Simulation summary

CSc₆Sn₂ in P3̄m1 | MACE-MPA-0 (machine-learned potential) (remark: without LO-TO splitting) | highest zone-center phonon 478 cm-1
RbMoTeO6 in P312, +1% uniaxial strain along [0001], other dimensions held | OFR2 | theoretical band gap 0.00 eV
SrCaAg2Au2Si4 in C222 | MACE-MPA-0 (machine-learned potential) (remark: without LO-TO splitting) | highest zone-center phonon 398 cm-1
BiInO₆SbSc in R3, at 2 GPa | evGW@r2SCAN | theoretical smallest direct gap 4.823 eV
NaLiMgS2 in P3m1 | DFT (PBEsol) | bulk modulus 38 GPa
Al₅Bi₂PSb₂ in R3m, +1.6% biaxial strain in the (0001) plane, other dimensions held | DFT (PBEsol) | lowest optical phonon at the zone centre (negative if imaginary) 28.47 cm⁻¹
Hf₂N in P3̄m1 | HSEsol | theoretical band gap 0.00 eV
BiGaGe₂Te₅ in Cm | SG4 | volume 28.2 Å³/atom